DFT results

At the ωB97X-D3(BJ) level, the gas-phase reaction HCl + cyclo[OSiH2OSiH2] → HOSiH2OSiH2Cl (second reactant: a molecular model of a siloxane ring of two Si; surface modeled: silica) shows a H-Cl distance (reacting bond in the first reactant) of 1.28 Å, a H-Cl Mayer bond order (reacting bond in the first reactant) of 0.99, a Si-O distance (reacting bond in the second reactant) of 1.68 Å, a Si-O Mayer bond order (reacting bond in the second reactant) of 1.06 and a Hirshfeld charge on the Si at the reaction site in the second reactant of 0.5 e.
According to HSE06 ΔSCF on r²SCAN geometries, C_{Si}-Li_{i} in alpha-quartz O2Si in P3221, #154 (charge +1, atom: O with 1 C at 1.43 Å, 1 Si at 1.68 Å and 1 Li at 1.95 Å, 1.4 Å from the defect) (remark: such values missed their lab check) has a core-level O 1s binding-energy shift (relative to the perfect crystal) of 1.70 eV.
According to optB88-vdW//rev-vdW-DF2, the reaction Co(tmeda)Cl2* + Al(N(CH3)2)2* → Co(tmeda)Cl* + Al(N(CH3)2)2Cl* on Al/Co-terminated CoAl(110) (tmeda: tetramethylethylenediamine) (remark: this method puts whole depositions too far uphill) has a reaction energy (each species adsorbed separately) of -1.10 eV.
According to DFT (r2SCAN), ZnO (wurtzite), Be content 8.33% of cation sites ((0001) film, equibiaxial strain 0%, one SQS realization, cell contents Zn44Be4O48) (remark: not checked against measurements) has a static permittivity perpendicular to c (at fixed strain) of 8.72 and a static permittivity along c (at fixed strain) of 9.58.
According to r²SCAN + T-matrix and Boltzmann transport, As_{i} in beta-N4Si3 (defect charge +2, spin moment 1 μB, n_def = 1×10²⁰ cm⁻³, scattering by free carriers excluded, direction-averaged) (remark: this method missed its lab check on dopants that give free carriers; the defect's scattering is probably a little low; leaves out scattering by the defect's spin or reorientation; this method makes the pure crystal's conductivity far too high; rough, as an atom is too loosely held to be harmonic) has a lattice thermal conductivity at 300 K (free paths limited by boundaries to 20 nm) of 20.8 W/(m K), a lattice thermal conductivity at 300 K (free paths limited by boundaries to 100 nm) of 46.5 W/(m K) and a lattice thermal conductivity at 300 K (free paths limited by boundaries to 1000 nm) of 86.8 W/(m K).
At the DFT (r2SCAN) level, layered hexagonal phase of Al0.83Sc0.17N with a gallium cation fraction of 50%, constrained to stay flat (σ = 0, single SQS configuration, Ga24Al16Sc8N48) shows a lattice constant a of 3.374 Å and a lattice constant c of 4.462 Å.
At the r²SCAN ΔSCF on r²SCAN+rVV10 geometries level, a Ga atom (in C2H6GaO; bonded to C and O, and to 2 O of the surface) of the adsorbed product of the step O-GaEt2* + H2O → O-GaEt(OH)* + C2H6 (earlier: GaEt3 binds at O-H and loses Et as C2H6) on amorphous InGaZnO4 surface at a coverage of 6.9 OH per nm² (surface coverage 0.86 nm⁻²) (remark: not checked against measurements; one small patch, and a learned potential made the glass; the surface is metastable, as it has a lower form; the product may have lower forms) shows a core-level Ga 2p3/2 binding-energy shift (relative to Ga bonded to 3 C in gaseous GaEt3) of -0.44 eV, an initial-state part of the Ga 2p3/2 shift (relative to Ga bonded to 3 C in gaseous GaEt3) of 0.16 eV and a final-state (screening) part of the Ga 2p3/2 shift (relative to Ga bonded to 3 C in gaseous GaEt3) of -0.60 eV.
At the transition-state theory on r²SCAN+rVV10 level, the reaction [C4H7O]* + MoCl5 → Cl* + [C4H7O]MoCl4* at a full inhibitor layer of butanal (bound by butanal → C4H7O* + ½ H2; 5.9 per nm²), less one molecule per cell, on clean (110) surface of molybdenum (1.54 nm² slab cell, gas phase at 10 Pa) (remark: not checked against measurements; each molecule is taken to wait as the bound ion; from a constrained structure, not a true saddle; the adsorbed precursor is ionized, so this holds only at about one per cell; the rate leaves out the wait in a deeper state, so may be far too fast; the top may be a constrained point on the way into the layer; with estimated vibrations) shows a log10 of the prefactor of the reaction from the adsorbed state in s⁻¹ (400 °C) of 12.2 and a log10 of the rate constant of the reaction from the adsorbed state in s⁻¹ (400 °C) of 8.4.
At the hybrid DFT (HSE06) level, Zr_{Y} in rhombohedral FOY (remark: this method missed its lab check on levels) shows a zero phonon line (hole capture at charge 0) of 5.57 eV, a relaxation energy (hole capture at charge 0) of 1.28 eV, a mean phonon energy (hole capture at charge 0) of 65 meV, a lower bound on the Huang Rhys factor (hole capture at charge 0) of 19.5, a classical barrier to nonradiative capture (hole capture at charge 0) of 3.61 eV and an emission peak if radiative (hole capture at charge 0) of 4.30 eV.
At the PBE0-D3(BJ)//ωB97X-D3(BJ) level, the gas-phase dipolar dissociation InCl2(OSiH3) + e⁻ → InCl2⁻ + SiH3O⁺ (rearranged) + e⁻ (remark: not checked against measurements) shows a thermochemical threshold energy at 0 K of 6.53 eV.
According to HSE06 on r²SCAN geometries, an In atom (neighbours O at 2.16, 2.17, 2.18, 2.20, 2.22 and 2.31 Å; nearest metal Zn at 3.20 Å; 4.37 Å from the defect) at an O vacancy (charge +1; the missing O was bonded to 2 In and 1 Ga; nearest metals In at 1.8 Å, In at 2.1 Å, Ga at 2.3 Å, In at 3.0 Å and Ga at 3.4 Å) in amorphous mixed oxide of indium, gallium and zinc in the atomic proportions 3:2:1 (remark: a learned potential made the glass; it may ionize in a larger cell; this form is never the stable one in HSE06) has a net s spin on the atom (in its PAW sphere) of 0.003 electrons, a net p spin on the atom (in its PAW sphere) of 0.000 electrons and a net d spin on the atom (in its PAW sphere) of 0.000 electrons.
According to DD-r²SCAN, As_{Si}-H_{i} in 4H-CSi (ground-state configuration in each charge state) (remark: the pair may not be bound; its two charges lie on unlike sites or axes; not checked against measurements) has a transition level above valence band (+2/0) of 1.49 eV, a pressure coefficient of the transition level's height above the valence band (+2/0) of 1 meV/GPa and a pressure coefficient of the transition level's depth below the conduction band (+2/0) of 2 meV/GPa.
At the r²SCAN+rVV10//rev-vdW-DF2 level, the reaction Al(Me-amd)(CH3)2* → Al(CH3)2* + Me-amd* on Al-terminated RuAl(100) (Me-amd: N,N'-dimethylacetamidinate) (remark: this method puts whole depositions too far uphill) shows a reaction energy (each species adsorbed separately) of 0.20 eV.
According to DFT (r2SCAN), an In atom (neighbours O at 2.07, 2.13, 2.14, 2.31, 2.40 and 2.44 Å; nearest metal In at 3.11 Å; 4.79 Å from the defect) at an O vacancy (charge +1; the missing O was bonded to 3 In; nearest metals In at 2.0 Å, In at 2.0 Å, In at 2.4 Å, Ga at 3.2 Å and In at 3.5 Å) in amorphous In-Ga oxide (In:Ga = 1:1) (remark: a learned potential made the glass; this form is never the stable one in HSE06) has a net s spin on the atom (in its PAW sphere) of 0.004 electrons, a net p spin on the atom (in its PAW sphere) of 0.003 electrons and a net d spin on the atom (in its PAW sphere) of 0.001 electrons.
According to ωB97M-V/SMD//B3LYP-D4, the Si-N bond-breaking step in wet etching of SiCN (modeled by the Si(OH)3-NHCH3 cluster) by liquid water (+3 explicit H2O, pure H2O, associative) (remark: this method missed its lab check; ωB97M-V's Si-N barriers are far below those from measured etch rates) has a Gibbs energy barrier at 25 °C (largest rise from the reactants or any minimum reached first) of 51.7 kJ/mol and a log10 of the Eyring rate per bond in s⁻¹ (25 °C, in pure water) of 3.7.
At the PBE0-D3(BJ)//ωB97X-D3(BJ) level, the product complex (PC) for the silylation MoO2F2(g) + SiH2Cl2(g) → MoO2(SiHCl2)F(g) + HF(g) (spin-zero state) (remark: not checked against measurements) shows an enthalpy at 298 K relative to the separated reactants of 73.9 kJ/mol.
According to DD-RSH-CAM, C_{i} in GaN (remark: a lower state may be missing; this method missed its lab check) has a highest stable charge of 4 e and a lowest stable charge of -1 e.
At the RPBE ΔSCF on r²SCAN+rVV10 geometries level, an N atom (in C6H15NSi; bonded to 2 C and Si, and to Ta of the surface) of reacted SiH3(NiPr2) (split into C6H16NSi (on N and Ta) and H (on Ta)) on bare cubic TaN(100), distorted (coverage 0.65 per nm²) (remark: its lab check passed, but had no case like this; the thin slab distorts; the surface is metastable, as it has a lower form; the slab is probably too thin, so it may be 0.4 eV off; other products may be lower) shows a core-level N 1s binding energy (from the Fermi level, calibrated to one measured line) of 399.10 eV and a core-level N 1s binding-energy shift (relative to the substrate's own line) of 0.65 eV.
At the transition-state theory on rev-vdW-DF2//r²SCAN+rVV10 level, MoO2Cl2 adsorbed on a full inhibitor layer of (dimethylamino)trimethylsilane (bound by SiMe3(NMe2) + H* → SiC3H9* + C2H7N; 3.4 per nm²), less one molecule per cell, on OH/H-terminated Si(100)-(2×1) (one of each per dimer, all OH on the same side of the dimer row) (lateral cell area: 1.18 nm²) (remark: not checked against measurements; with estimated vibrations) shows a log10 of the rate constant of molecular desorption in s⁻¹ (250 °C) of 11.9.
According to r²SCAN+rVV10, dichloro(tetramethylethylenediamine)cobalt adsorbed on bare Cu(111) (undissociated, 1.14 molecules/nm²) (remark: partly dissociated, with a bond stretched by over 18%; at best metastable, as a reacted form is lower in r2SCAN+rVV10) has a shortest bond from adsorbate Co to surface Cu of 2.43 Å, a shortest bond from adsorbate Cl to surface Cu of 2.47 Å, a shortest bond from adsorbate N to surface Cu of 2.31 Å, a largest change in Co-N bond length on adsorption of 2.487 Å, a largest change in Co-Cl bond length on adsorption of 0.101 Å and a largest change in C-N bond length on adsorption of -0.015 Å.
According to DFT (r2SCAN), a free-standing 1.28 nm diameter [010] nanowire of NiSi in Pnma (36 atoms per repeat, as Ni18Si18) (remark: this method missed its lab check on elements' work functions) has a work function of 4.61 eV.
According to B2GP-PLYP-D3(BJ)//ωB97X-D3(BJ), the gas-phase dissociative electron attachment e⁻ + Co(CO)2(NO)(OH2) → Co(CO)(NO)(OH2)⁻ (as loosely held pieces) + CO (remark: not checked against measurements) has a thermochemical threshold energy at 0 K of 0.24 eV.
At the r²SCAN+rVV10 level, the Rh_5 cluster on Ru(0001) with a 1/4 ML (2×2) O overlayer in hcp hollow sites (most stable flat-lying geometry) (remark: the slab's magnetism may be an artefact) shows a shortest Rh-Rh distance within the cluster of 2.48 Å, a shortest distance to a surface O atom of 2.06 Å, a net Bader charge on the cluster of 0.21 e, a net Hirshfeld spin moment on the cluster of 0.0 μB and an adhesion energy against the free cluster frozen in this shape (positive if bound) of 12.36 eV.
According to RPBE//r²SCAN+rVV10, the reaction SbH3(g) → SbH2* + H* (dissociative adsorption; SbH2 goes to the Si atom and H to the Ge atom) at the two atoms of one dimer (bare Si and bare Ge) on clean Si(001)-2×1 (2.36 nm² cell) (remark: r2SCAN+rVV10 missed its lab check on barriers; a lower path may exist) has an activation barrier (from the adsorbed state) of 0.60 eV, a transition-state energy (relative to the separated reactants) of 0.19 eV and a reverse barrier of 1.66 eV.
At the r²SCAN with HSE06 band edges level, P on O's site in HfO2 in P42/nmc (in the growth that favours it most, with chemical potentials relative to the elements of -0.16 eV for P and -4.28 eV for O) (remark: not checked against measurements) shows a formation energy with Fermi level at valence band top (charge +5) of -13.54 eV, a formation energy with Fermi level at valence band top (charge +2) of -2.39 eV, a formation energy with Fermi level at valence band top (charge +1) of 0.35 eV, a formation energy with Fermi level at valence band top (charge 0) of 4.65 eV and a formation energy with Fermi level at valence band top (charge -1) of 7.47 eV.
According to r²SCAN-D4//ωB97X-D3(BJ), the gas-phase dissociative electron attachment e⁻ + SbH2Ph → SbHPh + H⁻ (remark: not checked against measurements) has a thermochemical threshold energy at 0 K of 1.94 eV.
According to harmonic transition-state theory on RPBE//rev-vdW-DF2, the decomposition step of surface-bound cyclic CCHCH2CHCHCH to cyclic CCHCHCHCHCH plus adsorbed H on Co(0001) has a log10 of the forward rate constant in s⁻¹ (200 °C) of 5.8, a log10 of the forward rate constant in s⁻¹ (300 °C) of 7.1, a log10 of the forward rate constant in s⁻¹ (400 °C) of 8.1 and a log10 of the backward rate constant in s⁻¹ (300 °C, per site at unit coverages) of 2.9.
According to DFT-PBEsol, randomly distributed Re_Al substitutional defects in Al6Re in Cmcm, #63 (7% of Al sites, equivalent to 6.1 per 100 total lattice sites) (remark: the perfect host distorts too; many defects may have changed form on relaxing) has a density of 6.24 g/cm³ and a volume change from the perfect crystal with as many sites (uncertain by 0.5 points or more) of -1.4 %.
At the hybrid DFT (HSE06) level, a substitutional nitrogen impurity (N_O) in an amorphous oxide of Ga and Zn in the atomic ratio 2:1 (at the position of a host O atom formerly bound to Ga (1.84 Å), Ga (1.86 Å) and Ga (1.89 Å)) (remark: a learned potential made the glass; not checked against measurements, and a related check on crystals missed; a single hole may be bound too weakly; one site in one model) shows an effective correlation energy U of 0.37 eV.
At the DFT (LDA) level, wurtzite GaN with Sc on 16.7% of the cation sites ((0001) film at -2% biaxial strain, one quasi-random Ga40Sc8N48 cell, single domain) (remark: not checked against measurements) shows an elastic constant C11 of 342 GPa, an elastic constant C12 of 166 GPa, an elastic constant C13 of 130 GPa, an elastic constant C33 of 361 GPa and an elastic constant C44 of 75 GPa.
At the ωB97X-D3(BJ) level, the bimolecular gas-phase addition step CH3OH + RuO4 → RuO3(CH3O)(OH) (remark: a species has a lower, rearranged form) shows a H-O distance (broken bond, in the product) of 3.27 Å, a H-O Mayer bond order (broken bond, in the product) of 0.00, a Ru-O distance (new bond in the product) of 1.91 Å, a Ru-O Mayer bond order (new bond in the product) of 0.92, a H-O distance (new bond in the product) of 0.97 Å and a H-O Mayer bond order (new bond in the product) of 0.94.
According to DFT (r2SCAN), a hydroxyl's H at interstitial H (charge +1) in amorphous In-Ga-Zn oxide (In:Ga:Zn = 1:1:4) (remark: such values missed their lab check, which had only other elements; a learned potential made the glass; some sites include a lasting rearrangement of the glass) has a size of the quadrupole coupling C_Q of ²H (mean over the 3 sites where its O is bonded to 3 Zn) of 0.219 MHz.